Within r2SCAN, harmonic, ordered ScGa$_{0.5}$Al$_{2.5}$ (space group #123) (element: Ga) is found to have a r2SCAN wavenumber of the lowest Γ-point optical phonon (negative when imaginary) of 136 1/cm, a highest q = 0 phonon frequency from the analytic part of the r2SCAN dynamical matrix of 346 1/cm, an ω$_{min}$ at cell-doubling q-points (r2SCAN, negative if imaginary) of 82 1/cm, a max. imag. phonon freq. (r2SCAN, listed as negative, 0 if none) of 0 1/cm, a max. phonon freq. (r2SCAN) of 355 1/cm and a r2SCAN phonon frequency averaged over all modes of 234 1/cm.
Within r2SCAN, harmonic, TiMoC$_2$ (space group #166) is found to have a r2SCAN wavenumber of the lowest Γ-point optical phonon (negative when imaginary) of 137 1/cm, a highest q = 0 phonon frequency from the analytic part of the r2SCAN dynamical matrix of 727 1/cm, an ω$_{min}$ at cell-doubling q-points (r2SCAN, negative if imaginary) of -88 1/cm, a max. imag. phonon freq. (r2SCAN, listed as negative, 0 if none) of -88 1/cm and a max. phonon freq. (r2SCAN) of 727 1/cm.
CuNb$_3$O$_8$ (space group #2) was studied in r2SCAN, harmonic, where its r2SCAN wavenumber of the lowest Γ-point optical phonon (negative when imaginary) equals 28 1/cm, its highest q = 0 phonon frequency from the analytic part of the r2SCAN dynamical matrix equals 977 1/cm, its ω$_{min}$ at cell-doubling q-points (r2SCAN, negative if imaginary) equals 13 1/cm, its max. imag. phonon freq. (r2SCAN, listed as negative, 0 if none) equals 0 1/cm, its max. phonon freq. (r2SCAN) equals 1004 1/cm and its r2SCAN phonon frequency averaged over all modes equals 366 1/cm.
Within r2SCAN, harmonic, Ru$_6$Ag$_6$ZnAlGe$_2$Si$_2$ (space group #99) is found to have a r2SCAN wavenumber of the lowest Γ-point optical phonon (negative when imaginary) of 20 1/cm, a highest q = 0 phonon frequency from the analytic part of the r2SCAN dynamical matrix of 371 1/cm, an ω$_{min}$ at cell-doubling q-points (r2SCAN, negative if imaginary) of -81 1/cm, a max. imag. phonon freq. (r2SCAN, listed as negative, 0 if none) of -81 1/cm and a max. phonon freq. (r2SCAN) of 372 1/cm.
KNiF$_5$ (space group #19) was studied in r2SCAN, harmonic, where its r2SCAN wavenumber of the lowest Γ-point optical phonon (negative when imaginary) equals 38 1/cm, its highest q = 0 phonon frequency from the analytic part of the r2SCAN dynamical matrix equals 703 1/cm, its ω$_{min}$ at cell-doubling q-points (r2SCAN, negative if imaginary) equals 26 1/cm, its max. imag. phonon freq. (r2SCAN, listed as negative, 0 if none) equals 0 1/cm, its max. phonon freq. (r2SCAN) equals 714 1/cm and its r2SCAN phonon frequency averaged over all modes equals 308 1/cm.
Within harmonic phonons (r2SCAN, with PBEsol+U's Born charges), Al$_3$V$_8$(BO$_3$)$_{11}$ (space group #155) is found to have a r2SCAN wavenumber of the lowest Γ-point optical phonon (negative when imaginary) of 42 1/cm, a highest q = 0 phonon frequency from the analytic part of the r2SCAN dynamical matrix of 1236 1/cm, an ω$_{min}$ at cell-doubling q-points (r2SCAN, negative if imaginary) of 19 1/cm, a max. imag. phonon freq. (r2SCAN, listed as negative, 0 if none) of 0 1/cm, a max. phonon freq. (r2SCAN) of 1369 1/cm and a r2SCAN phonon frequency averaged over all modes of 568 1/cm.
Within r2SCAN+rVV10, harmonic, RaPrCuS$_3$ (space group #63) is found to have a r2SCAN wavenumber of the lowest Γ-point optical phonon (negative when imaginary) of 52 1/cm, a highest q = 0 phonon frequency from the analytic part of the r2SCAN dynamical matrix of 330 1/cm, an ω$_{min}$ at cell-doubling q-points (r2SCAN, negative if imaginary) of -9 1/cm, a max. imag. phonon freq. (r2SCAN, listed as negative, 0 if none) of -9 1/cm and a max. phonon freq. (r2SCAN) of 331 1/cm.
DyFeB$_4$ (space group #65) was studied in r2SCAN, harmonic, where its r2SCAN wavenumber of the lowest Γ-point optical phonon (negative when imaginary) equals 145 1/cm, its highest q = 0 phonon frequency from the analytic part of the r2SCAN dynamical matrix equals 942 1/cm, its ω$_{min}$ at cell-doubling q-points (r2SCAN, negative if imaginary) equals 112 1/cm, its max. imag. phonon freq. (r2SCAN, listed as negative, 0 if none) equals 0 1/cm, its max. phonon freq. (r2SCAN) equals 950 1/cm and its r2SCAN phonon frequency averaged over all modes equals 477 1/cm.
Na$_5$Ca$_2$N (space group #166) was studied in r2SCAN, harmonic, where its r2SCAN wavenumber of the lowest Γ-point optical phonon (negative when imaginary) equals 17 1/cm, its highest q = 0 phonon frequency from the analytic part of the r2SCAN dynamical matrix equals 383 1/cm, its ω$_{min}$ at cell-doubling q-points (r2SCAN, negative if imaginary) equals 8 1/cm, its max. imag. phonon freq. (r2SCAN, listed as negative, 0 if none) equals 0 1/cm, its max. phonon freq. (r2SCAN) equals 461 1/cm and its r2SCAN phonon frequency averaged over all modes equals 150 1/cm.
Pr$_2$MgNiO$_6$ (space group #14) (element: Ni) was studied in r2SCAN, harmonic, where its r2SCAN wavenumber of the lowest Γ-point optical phonon (negative when imaginary) equals 55 1/cm, its highest q = 0 phonon frequency from the analytic part of the r2SCAN dynamical matrix equals 701 1/cm, its ω$_{min}$ at cell-doubling q-points (r2SCAN, negative if imaginary) equals 44 1/cm, its max. imag. phonon freq. (r2SCAN, listed as negative, 0 if none) equals 0 1/cm, its max. phonon freq. (r2SCAN) equals 714 1/cm and its r2SCAN phonon frequency averaged over all modes equals 357 1/cm.
Ni$_4$SiB (space group #11) was studied in r2SCAN, harmonic, where its r2SCAN wavenumber of the lowest Γ-point optical phonon (negative when imaginary) equals 99 1/cm, its highest q = 0 phonon frequency from the analytic part of the r2SCAN dynamical matrix equals 530 1/cm, its ω$_{min}$ at cell-doubling q-points (r2SCAN, negative if imaginary) equals 62 1/cm, its max. imag. phonon freq. (r2SCAN, listed as negative, 0 if none) equals 0 1/cm, its max. phonon freq. (r2SCAN) equals 545 1/cm and its r2SCAN phonon frequency averaged over all modes equals 271 1/cm.
PtAu$_2$Al$_6$ (space group #71) was studied in r2SCAN, harmonic, where its r2SCAN wavenumber of the lowest Γ-point optical phonon (negative when imaginary) equals 79 1/cm, its highest q = 0 phonon frequency from the analytic part of the r2SCAN dynamical matrix equals 325 1/cm, its ω$_{min}$ at cell-doubling q-points (r2SCAN, negative if imaginary) equals 44 1/cm, its max. imag. phonon freq. (r2SCAN, listed as negative, 0 if none) equals 0 1/cm, its max. phonon freq. (r2SCAN) equals 339 1/cm and its r2SCAN phonon frequency averaged over all modes equals 205 1/cm.
CuMn$_2$P$_2$N$_5$ (space group #36) was studied in harmonic phonons (r2SCAN+rVV10, with PBEsol+U's Born charges), where its r2SCAN wavenumber of the lowest Γ-point optical phonon (negative when imaginary) equals 78 1/cm, its highest q = 0 phonon frequency from the analytic part of the r2SCAN dynamical matrix equals 1059 1/cm, its ω$_{min}$ at cell-doubling q-points (r2SCAN, negative if imaginary) equals 63 1/cm, its max. imag. phonon freq. (r2SCAN, listed as negative, 0 if none) equals 0 1/cm, its max. phonon freq. (r2SCAN) equals 1071 1/cm and its r2SCAN phonon frequency averaged over all modes equals 469 1/cm.
Mg$_{16}$Cr$_3$S$_{19}$ (space group #146) was studied in harmonic phonons (r2SCAN, with PBEsol+U's Born charges), where its r2SCAN wavenumber of the lowest Γ-point optical phonon (negative when imaginary) equals 78 1/cm, its highest q = 0 phonon frequency from the analytic part of the r2SCAN dynamical matrix equals 348 1/cm, its ω$_{min}$ at cell-doubling q-points (r2SCAN, negative if imaginary) equals 55 1/cm, its max. imag. phonon freq. (r2SCAN, listed as negative, 0 if none) equals 0 1/cm, its max. phonon freq. (r2SCAN) equals 377 1/cm and its r2SCAN phonon frequency averaged over all modes equals 222 1/cm.
Nd$_2$Zr$_3$O$_9$ (space group #2) was studied in r2SCAN, harmonic, where its r2SCAN wavenumber of the lowest Γ-point optical phonon (negative when imaginary) equals 75 1/cm, its highest q = 0 phonon frequency from the analytic part of the r2SCAN dynamical matrix equals 774 1/cm, its ω$_{min}$ at cell-doubling q-points (r2SCAN, negative if imaginary) equals 50 1/cm, its max. imag. phonon freq. (r2SCAN, listed as negative, 0 if none) equals 0 1/cm, its max. phonon freq. (r2SCAN) equals 775 1/cm and its r2SCAN phonon frequency averaged over all modes equals 334 1/cm.
Within harmonic phonons (r2SCAN, with PBEsol's Born charges), Gd2O2Te (space group I4/mmm) is found to have a r2SCAN wavenumber of the lowest Γ-point optical phonon (negative when imaginary) of 66 1/cm, a highest q = 0 phonon frequency from the analytic part of the r2SCAN dynamical matrix of 491 1/cm, an ω$_{min}$ at cell-doubling q-points (r2SCAN, negative if imaginary) of 20 1/cm, a max. imag. phonon freq. (r2SCAN, listed as negative, 0 if none) of 0 1/cm, a max. phonon freq. (r2SCAN) of 573 1/cm and a r2SCAN phonon frequency averaged over all modes of 234 1/cm.
Within r2SCAN, harmonic, Co$_5$Be$_3$GeSi (space group #160) is found to have a r2SCAN wavenumber of the lowest Γ-point optical phonon (negative when imaginary) of 150 1/cm, a highest q = 0 phonon frequency from the analytic part of the r2SCAN dynamical matrix of 496 1/cm, an ω$_{min}$ at cell-doubling q-points (r2SCAN, negative if imaginary) of 84 1/cm, a max. imag. phonon freq. (r2SCAN, listed as negative, 0 if none) of 0 1/cm, a max. phonon freq. (r2SCAN) of 505 1/cm and a r2SCAN phonon frequency averaged over all modes of 320 1/cm.
LiPo4Te3 (space group Pm-3m) was studied in r2SCAN+rVV10, harmonic, where its r2SCAN wavenumber of the lowest Γ-point optical phonon (negative when imaginary) equals 34 1/cm, its highest q = 0 phonon frequency from the analytic part of the r2SCAN dynamical matrix equals 125 1/cm, its ω$_{min}$ at cell-doubling q-points (r2SCAN, negative if imaginary) equals 22 1/cm, its max. imag. phonon freq. (r2SCAN, listed as negative, 0 if none) equals -76 1/cm and its max. phonon freq. (r2SCAN) equals 164 1/cm.
TaN (space group #189) was studied in r2SCAN, harmonic, where its r2SCAN wavenumber of the lowest Γ-point optical phonon (negative when imaginary) equals 149 1/cm, its highest q = 0 phonon frequency from the analytic part of the r2SCAN dynamical matrix equals 696 1/cm, its ω$_{min}$ at cell-doubling q-points (r2SCAN, negative if imaginary) equals 106 1/cm, its max. imag. phonon freq. (r2SCAN, listed as negative, 0 if none) equals 0 1/cm, its max. phonon freq. (r2SCAN) equals 712 1/cm and its r2SCAN phonon frequency averaged over all modes equals 400 1/cm.
Ta$_5$Nb$_4$Ni$_{28}$ (space group #12) was studied in r2SCAN, harmonic, where its r2SCAN wavenumber of the lowest Γ-point optical phonon (negative when imaginary) equals 31 1/cm, its highest q = 0 phonon frequency from the analytic part of the r2SCAN dynamical matrix equals 259 1/cm, its ω$_{min}$ at cell-doubling q-points (r2SCAN, negative if imaginary) equals 15 1/cm, its max. imag. phonon freq. (r2SCAN, listed as negative, 0 if none) equals 0 1/cm, its max. phonon freq. (r2SCAN) equals 266 1/cm and its r2SCAN phonon frequency averaged over all modes equals 189 1/cm.
Within r2SCAN+rVV10, harmonic, RuTeSe (space group #198) (element: Te) is found to have a r2SCAN wavenumber of the lowest Γ-point optical phonon (negative when imaginary) of 117 1/cm, a highest q = 0 phonon frequency from the analytic part of the r2SCAN dynamical matrix of 258 1/cm, an ω$_{min}$ at cell-doubling q-points (r2SCAN, negative if imaginary) of 76 1/cm, a max. imag. phonon freq. (r2SCAN, listed as negative, 0 if none) of 0 1/cm, a max. phonon freq. (r2SCAN) of 284 1/cm and a r2SCAN phonon frequency averaged over all modes of 186 1/cm.
RbPrZnS$_3$ (space group #63) was studied in r2SCAN+rVV10, harmonic, where its r2SCAN wavenumber of the lowest Γ-point optical phonon (negative when imaginary) equals 41 1/cm, its highest q = 0 phonon frequency from the analytic part of the r2SCAN dynamical matrix equals 320 1/cm, its ω$_{min}$ at cell-doubling q-points (r2SCAN, negative if imaginary) equals -20 1/cm, its max. imag. phonon freq. (r2SCAN, listed as negative, 0 if none) equals -20 1/cm and its max. phonon freq. (r2SCAN) equals 332 1/cm.
Sc$_4$Si$_3$Se (space group #63) was studied in r2SCAN, harmonic, where its r2SCAN wavenumber of the lowest Γ-point optical phonon (negative when imaginary) equals 56 1/cm, its highest q = 0 phonon frequency from the analytic part of the r2SCAN dynamical matrix equals 390 1/cm, its ω$_{min}$ at cell-doubling q-points (r2SCAN, negative if imaginary) equals 28 1/cm, its max. imag. phonon freq. (r2SCAN, listed as negative, 0 if none) equals 0 1/cm, its max. phonon freq. (r2SCAN) equals 390 1/cm and its r2SCAN phonon frequency averaged over all modes equals 234 1/cm.
Within r2SCAN, harmonic, La$_3$Lu$_5$Pd$_4$ (space group #123) (element: La) is found to have a r2SCAN wavenumber of the lowest Γ-point optical phonon (negative when imaginary) of 23 1/cm, a highest q = 0 phonon frequency from the analytic part of the r2SCAN dynamical matrix of 140 1/cm, an ω$_{min}$ at cell-doubling q-points (r2SCAN, negative if imaginary) of -7 1/cm and a max. phonon freq. (r2SCAN) of 140 1/cm.
Within r2SCAN, harmonic, NaBO$_2$ (space group #122) is found to have a r2SCAN wavenumber of the lowest Γ-point optical phonon (negative when imaginary) of 167 1/cm, a highest q = 0 phonon frequency from the analytic part of the r2SCAN dynamical matrix of 982 1/cm, an ω$_{min}$ at cell-doubling q-points (r2SCAN, negative if imaginary) of -28 1/cm, a max. imag. phonon freq. (r2SCAN, listed as negative, 0 if none) of -28 1/cm and a max. phonon freq. (r2SCAN) of 1140 1/cm.
Within r2SCAN, harmonic, ordered HgGa$_2$Ge$_{0.5}$Si$_{0.5}$P$_4$ (space group #6) is found to have a r2SCAN wavenumber of the lowest Γ-point optical phonon (negative when imaginary) of 45 1/cm, a highest q = 0 phonon frequency from the analytic part of the r2SCAN dynamical matrix of 478 1/cm, an ω$_{min}$ at cell-doubling q-points (r2SCAN, negative if imaginary) of 43 1/cm, a max. imag. phonon freq. (r2SCAN, listed as negative, 0 if none) of 0 1/cm, a max. phonon freq. (r2SCAN) of 491 1/cm and a r2SCAN phonon frequency averaged over all modes of 242 1/cm.
NaAgZn4Sc2O8 (space group R-3m) was studied in r2SCAN, harmonic, where its r2SCAN wavenumber of the lowest Γ-point optical phonon (negative when imaginary) equals 31 1/cm, its highest q = 0 phonon frequency from the analytic part of the r2SCAN dynamical matrix equals 690 1/cm, its ω$_{min}$ at cell-doubling q-points (r2SCAN, negative if imaginary) equals 14 1/cm, its max. imag. phonon freq. (r2SCAN, listed as negative, 0 if none) equals 0 1/cm, its max. phonon freq. (r2SCAN) equals 690 1/cm and its r2SCAN phonon frequency averaged over all modes equals 319 1/cm.
Nb$_{19}$Ge$_5$ (space group #47) was studied in r2SCAN, harmonic, where its r2SCAN wavenumber of the lowest Γ-point optical phonon (negative when imaginary) equals 55 1/cm, its highest q = 0 phonon frequency from the analytic part of the r2SCAN dynamical matrix equals 262 1/cm, its ω$_{min}$ at cell-doubling q-points (r2SCAN, negative if imaginary) equals 28 1/cm, its max. imag. phonon freq. (r2SCAN, listed as negative, 0 if none) equals 0 1/cm, its max. phonon freq. (r2SCAN) equals 263 1/cm and its r2SCAN phonon frequency averaged over all modes equals 159 1/cm.
IrOs$_2$Te$_6$ (space group #62) (element: Te) was studied in r2SCAN, harmonic, where its r2SCAN wavenumber of the lowest Γ-point optical phonon (negative when imaginary) equals 21 1/cm, its highest q = 0 phonon frequency from the analytic part of the r2SCAN dynamical matrix equals 222 1/cm, its ω$_{min}$ at cell-doubling q-points (r2SCAN, negative if imaginary) equals 12 1/cm, its max. imag. phonon freq. (r2SCAN, listed as negative, 0 if none) equals 0 1/cm, its max. phonon freq. (r2SCAN) equals 222 1/cm and its r2SCAN phonon frequency averaged over all modes equals 149 1/cm.
ScW$_2$C$_3$ (space group #194) was studied in r2SCAN, harmonic, where its r2SCAN wavenumber of the lowest Γ-point optical phonon (negative when imaginary) equals 64 1/cm, its highest q = 0 phonon frequency from the analytic part of the r2SCAN dynamical matrix equals 749 1/cm, its ω$_{min}$ at cell-doubling q-points (r2SCAN, negative if imaginary) equals 38 1/cm, its max. imag. phonon freq. (r2SCAN, listed as negative, 0 if none) equals 0 1/cm, its max. phonon freq. (r2SCAN) equals 749 1/cm and its r2SCAN phonon frequency averaged over all modes equals 413 1/cm.
MgN2 (space group R-3m) was studied in r2SCAN, harmonic, where its r2SCAN wavenumber of the lowest Γ-point optical phonon (negative when imaginary) equals 330 1/cm, its highest q = 0 phonon frequency from the analytic part of the r2SCAN dynamical matrix equals 1644 1/cm, its ω$_{min}$ at cell-doubling q-points (r2SCAN, negative if imaginary) equals 122 1/cm, its max. imag. phonon freq. (r2SCAN, listed as negative, 0 if none) equals 0 1/cm, its max. phonon freq. (r2SCAN) equals 1644 1/cm and its r2SCAN phonon frequency averaged over all modes equals 450 1/cm.
Within r2SCAN, harmonic, SnGe$_2$O$_6$ (space group #162) is found to have a r2SCAN wavenumber of the lowest Γ-point optical phonon (negative when imaginary) of 174 1/cm, a highest q = 0 phonon frequency from the analytic part of the r2SCAN dynamical matrix of 753 1/cm, an ω$_{min}$ at cell-doubling q-points (r2SCAN, negative if imaginary) of 107 1/cm, a max. imag. phonon freq. (r2SCAN, listed as negative, 0 if none) of 0 1/cm, a max. phonon freq. (r2SCAN) of 786 1/cm and a r2SCAN phonon frequency averaged over all modes of 433 1/cm.